DFT results

formula & space group & case & theory & result \\
\hline
orthorhombic Be2PN3 & Cmc2_1, No. 36 & - & r²SCAN & largest N–ligand distance in the first coordination shell 1.837 Å \\
triclinic C6H4ClNO2 & P1, No. 1 & under 2 GPa & r2SCAN+D3(BJ) & largest N–ligand distance in the first coordination shell 1.337 Å; ΔV/V_0 -10.01 % \\
orthorhombic Sc6AlN7 & Immm, No. 71 & - & HSE06 & largest N–ligand distance in the first coordination shell 2.260 Å \\
Ba2N2H & C2/c & -1% biaxial strain in the (001) plane & r²SCAN & largest N–ligand distance in the first coordination shell 1.278 Å; ε_zz (z normal to the (001) plane) 0.703 % \\
orthorhombic Sn2CN4 & Aea2, No. 41 & - & r²SCAN & largest N–ligand distance in the first coordination shell 2.042 Å \\
orthorhombic AgNCO & Cmcm, No. 63 & (010) biaxial strain, ε = +1.6% & r2SCAN+D3(BJ) & largest N–ligand distance in the first coordination shell 1.230 Å \\
orthorhombic Sc2AlN3 & Immm, No. 71 & under 2.5 GPa & PBEsol & largest N–ligand distance in the first coordination shell 2.226 Å; ΔV/V_0 -1.096 % \\
monoclinic Ba2N2F & C2/c, No. 15 & (001) biaxial strain, ε = -1% & r²SCAN & largest N–ligand distance in the first coordination shell 1.282 Å; ε_zz (z normal to the (001) plane) 0.660 % \\
monoclinic AlBN2 & Cm, No. 8 & (001) biaxial strain, ε = -1.5% & r2SCAN+rVV10 & largest N–ligand distance in the first coordination shell 1.495 Å; ε_zz (z normal to the (001) plane) 0.439 % \\
orthorhombic B2NP & Pmn2_1, No. 31 & -0.75% strain applied along the [010] axis & r²SCAN & largest N–ligand distance in the first coordination shell 1.722 Å; mean transverse strain ε_trans 0.108 % \\
InAlN2 & Pmn21 & +0.8% uniaxial strain along [010] & r²SCAN & largest N–ligand distance in the first coordination shell 2.181 Å; mean transverse strain ε_trans -0.251 % \\
orthorhombic CBrN & Pmmn, No. 59 & under 2 GPa & HSE06+D3 & largest N–ligand distance in the first coordination shell 1.156 Å; ΔV/V_0 -17.67 % \\
monoclinic BAl2N3 & Cc, No. 9 & (100) biaxial strain, ε = +1% & r²SCAN & largest N–ligand distance in the first coordination shell 1.908 Å; ε_zz (z normal to the (100) plane) -0.330 % \\
orthorhombic ScGaAlN3 & Imm2, No. 44 & - & PBEsol & largest N–ligand distance in the first coordination shell 2.188 Å \\
InGa2N3 & Imm2 & - & PBEsol & largest N–ligand distance in the first coordination shell 2.153 Å \\
monoclinic Mg2ZnC3N6 & C2/m, No. 12 & under 8 GPa & r²SCAN & largest N–ligand distance in the first coordination shell 1.218 Å; ΔV/V_0 -7.639 % \\